- rhombohedral V$_3$Cr$_4$ intermetallic (space group R$\bar{3}$, rhombohedral), chromium-site manganese (next to 8 Cr), 1 in 16: DFT-r2SCAN substitution energy -0.1 eV
- hexagonal Ti$_3$Pt$_2$NiAl$_3$ intermetallic (space group P$\bar{6}$2m, hexagonal): OFR2 volume 15 Å³ per atom
- tetragonal IrRhCoAl$_3$ intermetallic (space group P4mm, tetragonal), (1 1 0) slab, 6.2 Å film: DFT-PBEsol surface formation energy 2.3 J/m^2
- orthorhombic Cd3 Se2 Te3 Zn2(1 0 0) (space group Imm2, orthorhombic), 4.3 Å film: optB88-vdW (remark: doubtful: it includes the strain energy of another functional's geometry) surface formation energy 0.3 J/m^2